According to r2SCAN, ordered Ge1.5Si1.5N4 (Pm, no. 6) (ε_biax = +1.6% in the (010) plane) (remark: doubtful) has a hole effective mass mh* harmonically averaged over directions of 5.046 m₀.
According to PBEsol, La2ZnSiO6 (P4/mmm, no. 123) (remark: doubtful) has a hole effective mass mh* harmonically averaged over directions of 0.652 m₀.
According to r2SCAN, a 2D sheet of GaTe (biaxially strained in plane by +0.75%) has a hole effective mass mh* harmonically averaged over directions of 1.697 m₀, an energy difference ΔE with respect to the unstrained lattice of 0.891 meV atom⁻¹ and an average in-plane stress (tensile positive) of 0.606 N/m.
According to PBEsol, LuNbO4 (P-4m2, no. 115) has a hole effective mass mh* harmonically averaged over directions of 1.461 m₀.
At the r2SCAN level, Ca2AuN (Fm-3m) (at 2.5 GPa) shows a hole effective mass mh* harmonically averaged over directions of 0.248 m₀.
According to r2SCAN, NaBiO2 (R-3m, no. 166) has a hole effective mass mh* harmonically averaged over directions of 2.541 m₀.
According to mBJ, Na6AsPO8 (P23, no. 195) (at a pressure of 5 GPa) (remark: doubtful) has a hole effective mass mh* harmonically averaged over directions of 7.274 m₀.
At the PBE+U level, Mg2GeO4 (P-3m1, no. 164) shows a hole effective mass mh* harmonically averaged over directions of 4.746 m₀.
At the BLYP level, cubic perovskite KPbBr3 (Pm-3m, no. 221) shows a hole effective mass mh* harmonically averaged over directions of 0.166 m₀.
At the r2SCAN level, BiPSe4 (Cmcm, no. 63) shows a hole effective mass mh* harmonically averaged over directions of 0.900 m₀.
At the PBEsol level, In2Al2P3As (Amm2, no. 38) (cell parameters taken from Ga2Al2P3As) shows a hole effective mass mh* harmonically averaged over directions of 0.248 m₀.
According to PBE, ordered Ge0.25Si0.75O2 (C2/m, no. 12) (ε_biax = +1.5% in the (100) plane) has a hole effective mass mh* harmonically averaged over directions of 1.311 m₀ and a mean in-plane stress σ∥ (positive = tensile) of 7.635 GPa.
According to PBEsol, ordered Cs0.6Rb0.4Cl (P4/mmm, no. 123) (remark: doubtful) has a hole effective mass mh* harmonically averaged over directions of 1.736 m₀.
According to SCAN, SnGeSi2O8 (P3m1, no. 156) has a hole effective mass mh* harmonically averaged over directions of 2.186 m₀.
At the PBE level, SnCdO2 (P4mm, no. 99) (at a pressure of 6 GPa) (remark: doubtful: the gap is so narrow that the bands may be inverted) shows a hole effective mass mh* harmonically averaged over directions of 0.538 m₀.
According to r2SCAN+SOC, MgPbSSe (R3m, no. 160) (ε_biax = -2.4% in the (11-20) plane) has a hole effective mass mh* harmonically averaged over directions of 0.279 m₀.
According to r2SCAN, a 2D sheet of Hf3S5Se has a hole effective mass mh* harmonically averaged over directions of 0.264 m₀.
At the PBE level, Zn2SnO4 (Pbam, no. 55) (remark: doubtful) shows a hole effective mass mh* harmonically averaged over directions of 2.579 m₀.
According to PBE, HfGe2Si3N8 (Pm, no. 6) (remark: doubtful) has a hole effective mass mh* harmonically averaged over directions of 1.415 m₀.
At the LDA level, Y2ScBN4 (Cm, no. 8) shows a hole effective mass mh* harmonically averaged over directions of 1.617 m₀.
According to r2SCAN+D3(BJ), ordered Ga0.5Al0.5As (P3m1, no. 156) (cell parameters taken from GaAlP2) has a hole effective mass mh* harmonically averaged over directions of 0.260 m₀.
According to LDA, InGa2N3 (P63/mcm) has a hole effective mass mh* harmonically averaged over directions of 3.875 m₀.
At the PBEsol level, In2GaAlS6 (P-6m2) (at 0.5 GPa) (remark: doubtful) shows a hole effective mass mh* harmonically averaged over directions of 0.794 m₀.
At the mBJ level, KNaMgF4 (I4mm) (-2.4% biaxial strain in the (001) plane) (remark: doubtful) shows a hole effective mass mh* harmonically averaged over directions of 6.748 m₀.
According to r2SCAN, In2Ga2AlSb5 (C2221, no. 20) has a hole effective mass mh* harmonically averaged over directions of 0.067 m₀ and an E − E(C2 ordering) of 0.291 meV atom⁻¹.
At the r2SCAN+D3(BJ) level, InI (Cmcm, no. 63) (uniaxial strain ε = +1.6% along [010]) shows a hole effective mass mh* harmonically averaged over directions of 0.282 m₀.
At the LDA level, δ-MgB2H8 (ε_biax = +0.5% in the (100) plane) shows a hole effective mass mh* harmonically averaged over directions of 1.824 m₀.
At the PBE level, SnSi5Ge6 (P-4m2, no. 115) (shear strain of +2.25% between the [110] and [001] directions) (remark: doubtful: the gap is so narrow that the bands may be inverted) shows a hole effective mass mh* harmonically averaged over directions of 0.104 m₀.
At the PBEsol level, ScInGa2O6 (R3, no. 146) (+1.5% biaxial strain parallel to (0001), zero out-of-plane strain) (remark: doubtful) shows a hole effective mass mh* harmonically averaged over directions of 2.786 m₀.
According to GLLB-SC, ordered Hg0.375Zn0.625S (P3m1, no. 156) has a hole effective mass mh* harmonically averaged over directions of 0.463 m₀.
According to PBEsol, CHfSiO6 (P1, no. 1) has a hole effective mass mh* harmonically averaged over directions of 2.780 m₀.
According to PBEsol, K2AuYCl6 (Fm-3m) has a hole effective mass mh* harmonically averaged over directions of 0.744 m₀.